Formula & System & Functional & Remark & Shortest edge of the pseudocubic cell [Å] & Middle edge of the pseudocubic cell [Å] & Longest edge of the pseudocubic cell [Å] \\
\hline
tetragonal (P42/nmc) HfO2 with Sc on 6.25% of the cation sites and compensating vacancies on 1.56% of the O sites & clamped to the polar phase's (001) plane at -3% biaxial strain, in its own lowest orientation, one quasi-random Hf30Sc2O63 cell & r2SCAN & not checked against measurements; the tetragonal cell has distorted in this method & 4.879 & 5.083 & 5.245 \\
tetragonal (P42/nmc) ZrO2 with Ge on 6.25% of the cation sites, with the dopants filling adjacent cation planes in turn, normal to the polar phase's c axis & stress-free, Zr30Ge2O64 cell & PBEsol & not checked against measurements & 5.053 & 5.067 & 5.171 \\
HfO$_{2}$ in the tetragonal P42/nmc structure with Y replacing 12.5% of the cations and F replacing 6.25% of the anions & zero pressure, one Hf$_{28}$Y$_{4}$O$_{60}$F$_{4}$ SQS & PBEsol & not checked against measurements; the tetragonal cell is distorted, and is tetragonal only on average & 5.094 & 5.098 & 5.211 \\
Ge-doped orthorhombic Pbcn Hf$_{0.5}$Zr$_{0.5}$O$_{2}$ with 3.12% of cation sites doped & zero pressure, one Zr$_{16}$Hf$_{15}$GeO$_{64}$ SQS & r²SCAN+rVV10 & not checked against measurements & 4.944 & 5.184 & 5.662 \\
t-phase Hf$_{0.5}$Zr$_{0.5}$O$_{2}$ (P42/nmc) with 6.25% Ca (cation-site basis) and 3.12% compensating O vacancies (O-site basis) & epitaxially strained to the (001) plane of the polar phase at +2% biaxial strain, in its own lowest-energy orientation, single Hf$_{15}$Zr$_{15}$Ca$_{2}$O$_{62}$ SQS & r2SCAN & not checked against measurements; the tetragonal cell is distorted, and is tetragonal only on average & 5.059 & 5.158 & 5.378 \\
t-phase Hf$_{0.5}$Zr$_{0.5}$O$_{2}$ (P42/nmc) with 3.12% Ca (cation-site basis) and 1.56% compensating O vacancies (O-site basis) & epitaxially strained to the (111) plane of the polar phase at -3% biaxial strain, in its own lowest-energy orientation, single Zr$_{16}$Hf$_{15}$CaO$_{63}$ SQS & LDA & not checked against measurements; the tetragonal cell is distorted, and is tetragonal only on average & 5.076 & 5.085 & 5.192 \\
Hf$_{0.5}$Zr$_{0.5}$O$_{2}$:Y,Ti (P21/c monoclinic), Y on 6.25% and Ti on 3.12% of cation sites, compensating vacancies on 1.56% of O sites & zero pressure, one Zr$_{15}$Hf$_{14}$Y$_{2}$TiO$_{63}$ SQS & HSE06 & not checked against measurements & 5.164 & 5.192 & 5.315 \\
t-phase HfO$_{2}$ (P42/nmc) with 12.5% Bi (cation-site basis) and 3.12% compensating O vacancies (O-site basis) & zero pressure, one Hf$_{28}$Bi$_{4}$O$_{62}$ SQS & r2SCAN & not checked against measurements; the tetragonal cell is distorted, and is tetragonal only on average & 5.123 & 5.126 & 5.220 \\
antipolar orthorhombic (Pbca) HfO2 with Y on 6.25% of the cation sites, Ce on 3.12% of the cation sites and compensating vacancies on 1.56% of the O sites & stress-free, one quasi-random Hf29Y2CeO63 cell & r2SCAN & - & 5.040 & 5.103 & 5.248 \\
antipolar o-ZrO$_{2}$ (Pbca) with 6.25% of cation sites occupied by Ga and 6.25% by Ta & zero pressure, one Zr$_{28}$Ga$_{2}$Ta$_{2}$O$_{64}$ SQS & r²SCAN+rVV10 & not checked against measurements & 5.004 & 5.061 & 5.232 \\
tetragonal (P42/nmc) Hf0.5Zr0.5O2 & clamped to the polar phase's (101) plane at 0% biaxial strain, in its own lowest orientation, one quasi-random Hf16Zr16O64 cell & r2SCAN & not checked against measurements & 5.051 & 5.083 & 5.221 \\
Hf$_{0.5}$Zr$_{0.5}$O$_{2}$:Mg (3.12 cat%) in the monoclinic P21/c phase with compensating V_O on 1.56% of sites & epitaxially strained to the (001) plane of the polar phase at -1% biaxial strain, in its own lowest-energy orientation, single Zr$_{16}$Hf$_{15}$MgO$_{63}$ SQS & r2SCAN & not checked against measurements & 4.999 & 5.205 & 5.337 \\
oxygen-deficient tetragonal Hf$_{0.25}$Zr$_{0.75}$O$_{2}$ (P42/nmc), 6.25% of O sites vacant with no charge compensation & zero pressure, one Zr$_{24}$Hf$_{8}$O$_{60}$ SQS & HSE06 & not checked against measurements & 5.058 & 5.067 & 5.173 \\
Ti-substituted Hf$_{0.5}$Zr$_{0.5}$O$_{2}$ (monoclinic, P21/c) with a Ti cation fraction of 6.25% & epitaxially strained to the (001) plane of the polar phase at +1% biaxial strain, in its own lowest-energy orientation, single Hf$_{15}$Zr$_{15}$Ti$_{2}$O$_{64}$ SQS & r²SCAN+rVV10 & not checked against measurements & 5.069 & 5.204 & 5.295 \\
monoclinic Hf$_{0.5}$Zr$_{0.5}$O$_{2}$ of space group P21/c doped with Nb at a 6.25% cation-site fraction and N at a 3.12% anion-site fraction & zero pressure, one Hf$_{15}$Zr$_{15}$Nb$_{2}$O$_{62}$N$_{2}$ SQS & PBEsol & not checked against measurements & 5.106 & 5.179 & 5.289 \\
Ti-doped orthorhombic Pbcn HfO$_{2}$ with 6.25% of cation sites doped & zero pressure, one Hf$_{30}$Ti$_{2}$O$_{64}$ SQS & r²SCAN+rVV10 & not checked against measurements & 4.881 & 5.181 & 5.697 \\